Simulation summary

We ran r2SCAN with semicore states on an In atom (bonded to 5 O at 2.07 to 2.15 Å) in amorphous InZnO_x (In/Zn = 5/1) (defect-free, quenched sample 3) (remark: such values missed their lab check, which had only other elements; a learned potential made the glass) and found that its quadrupole coupling C_Q of ¹¹⁵In is 212 MHz. We ran LAK on r2SCAN geometries on an In atom (bonded to 5 O; to 6 O without the defect; 2.60 Å from the defect) at an O vacancy (charge +2; the missing O was bonded to 3 In and 1 Zn; nearest metals Zn at 2.0 Å, In at 2.4 Å, In at 2.5 Å, In at 2.6 Å and In at 3.3 Å) in amorphous InZnO_x (In/Zn = 2/1) (remark: such values missed their lab check, which had only other elements; a learned potential made the glass) and found that its quadrupole coupling C_Q of ¹¹⁵In is 364 MHz. We ran LAK on r2SCAN geometries on an In atom (bonded to 6 O; 2.65 Å from the defect) at an O vacancy (charge +2; the missing O was bonded to 1 In, 1 Ga and 2 Zn; nearest metals Ga at 2.3 Å, Zn at 2.3 Å, Zn at 2.5 Å, In at 2.6 Å and Zn at 3.1 Å) in amorphous oxide with a metal composition of In:Ga:Zn = 3:2:1 (remark: such values missed their lab check, which had only other elements; a learned potential made the glass) and found that its quadrupole coupling C_Q of ¹¹⁵In is -209 MHz. We ran LAK on r2SCAN geometries on an In atom (bonded to 5 O at 2.06 to 2.41 Å) in a-In₂O₃ (defect-free, quenched sample 6) (remark: such values missed their lab check, which had only other elements; a learned potential made the glass) and found that its quadrupole coupling C_Q of ¹¹⁵In is 227 MHz.